First-principles data

formula & space group & theory & remark & ΔE_mix vs. R-3m PdNi and R-3m CuNi [meV/atom] \\
\hline
CuPdNi2 & P2/m & r2SCAN+rVV10 & doubtful: it includes the strain energy of another functional's geometry & 15.39 \\